Computed values

Q: What does DFT (r2SCAN) give for a thin film exposing the (112̄0) face of ordered Ba₀.₈Ca₀.₂Te (around 10 Å thick, {110} surface in the parent cubic setting, substitutional Pb on the outermost Ba sites)?
A: The ionization potential (IP) is 5.3 eV.

Q: What does mTASK give for LuAlH6 [Fm-3m] (remark: doubtful)?
A: The orientationally averaged effective hole mass (harmonic average) is 0.829 m_0.

Q: What does DFT (r2SCAN) give for ordered MgAl₀.₅Ga₁.₅Te₄ [C2, No. 5]?
A: The V/N is 33 A^3/atom.

Q: What does hybrid DFT (HSE06) give for C4 Co1 Nb3 [Pm3̄m, No. 221]?
A: The longitudinal sound speed in the polycrystalline material is 8.684 km s⁻¹, the transverse acoustic velocity vT in polycrystalline form is 5.117 km s⁻¹ and the Debye temperature from elastic constants is 767.8 K.

Task: estimate the rVV10 result for Hf substituting for Ca in cubic CaSiO3 perovskite [Pm-3m] (1 in 8) (remark: doubtful: the moment doesn't fit the electron count, so bands are partly filled on this k-mesh).
Answer: calculated maximum gap around the Fermi energy 3.881 eV and calculated energy gap between occupied and unoccupied states 0.000 eV

Task: estimate the SOGGA result for the (110) surface of TiRh2Al3 [P4/mmm] (4.2 Å film) (remark: doubtful: it includes the strain energy of another functional's geometry).
Answer: surface energy γ 2.2 J/m²

Task: estimate the DSH result for a neutral P antisite on the Al site (PAl) (next to 1 As and 3 P) in ordered Ga₀.₂₅Al₀.₇₅P₀.₇₅As₀.₂₅ [Amm2, No. 38] (calculated in a cell of 32 atoms).
Answer: calculated maximum gap around the Fermi energy 0.755 eV and calculated energy gap between occupied and unoccupied states 0.469 eV

Q: What does hybrid DFT (HSE06) give for the (010) surface of TiCu3O4 [Cm] (5.9 Å film) (remark: doubtful: it includes the strain energy of another functional's geometry)?
A: The surface energy γ is 0.3 J/m².

Q: What does DFT (PBEsol) give for the (10-10) surface of Ba2Pt4InSn [P-3m1] (4.0 Å film)?
A: The surface energy γ is 1.1 J/m².

Q: What does MS0 give for the (100) surface of Ta2RuPt [I4/mmm] (4.0 Å film)?
A: The work function is 4.3 eV.

Task: estimate the rev-vdW-DF2 result for Hf1 Pd2 Pt1 [I4/mmm, No. 139] (remark: doubtful: it includes the strain energy of another functional's geometry).
Answer: formation energy per atom -0.9 eV/atom

Task: estimate the DFT (PBEsol) result for Au1 Cl1 Cs1 Rb1 [R3m, No. 160].
Answer: calculated band-gap energy 2.8 eV

Task: estimate the HSEsol result for the (10-10) surface of Pd6Sb2P [P-62m] (6.0 Å film) (remark: doubtful: it includes the strain energy of another functional's geometry).
Answer: surface energy γ 1.0 J/m²

Q: What does DFT (PBEsol) give for a neutral native O interstitial (Oᵢ) in B2 O6 Pb1 Ra1 [R3̄, No. 148] (calculated in a cell of 40 atoms)?
A: The total magnetic moment per cell is 2 μB and the highest spin moment of any atom is 0.685 μB.

Task: estimate the vdW-DF2 result for the neutral Ti vacancy (VTi) (next to 6 Co and 2 Ti) in Co3 Ti4 [R3̄, No. 148] (28-atom cell, Ti-rich growth conditions) (remark: doubtful: it includes the strain energy of another functional's geometry).
Answer: energy of formation 0.3 eV

Q: What does SevenNet-l3i5 (machine-learned potential) give for a C-for-O substitution (CO) (next to 2 Mg and 2 Ti) in karrooite (magnesium dititanate) [Cmcm, No. 63] (site fraction 1/30)?
A: The substitution energy is 7.6 eV.

Q: What does DFT (r2SCAN) give for the (0 1 0) face of Ni1 Si2 Y2 [C2/m, No. 12] (8.3-Å-thick slab)?
A: The D(E) averaged from about 0.2 eV below to about 0.2 eV above EF is 0.796 states/eV per atom.

Task: estimate the DFT-LDA result for Rh1 Ru3 Y4 [P4/mmm, No. 123].
Answer: D(E) averaged from about 0.4 eV below to about 0.4 eV above EF 0.783 states/eV per atom

Q: What does hybrid DFT (HSE06) give for a two-dimensional crystal of Cr1 O6 Pd2 (remark: doubtful)?
A: The calculated maximum gap around the Fermi energy is 1.628 eV.

Q: What does MS1 give for an In-for-Ca substitution (InCa) in dicalcium stannate (Ca₂SnO₄) [Pbam, No. 55] (site fraction 1/8) (remark: doubtful: it includes the strain energy of another functional's geometry)?
A: The substitution energy is 4.9 eV.

Q: What does DFT (PBEsol) give for the (112̄0) face of Al1 Cu2 Pt1 Sc4 [R3̄m, No. 166] (11.5-Å-thick slab)?
A: The D(E) averaged from about 0.2 eV below to about 0.2 eV above EF is 0.818 states/eV per atom.

Task: estimate the SevenNet-0 (machine-learned potential) result for V3Mn2Co [P4/mmm].
Answer: V/N 12 A^3/atom

Task: estimate the DFT (r2SCAN) result for CsCl-type rhodium aluminide.
Answer: D(E) averaged from about 0.4 eV below to about 0.4 eV above EF 0.307 states/eV per atom

Q: What does PBEsol+D3(BJ) give for the neutral As vacancy (VAs) (site 2 of 4) in Al1 As2 Ga2 Sb1 [Pm, No. 6] (relative to the pure elements, supercell of 24 atoms) (remark: doubtful: it includes the strain energy of another functional's geometry)?
A: The energy of formation is 3.6 eV.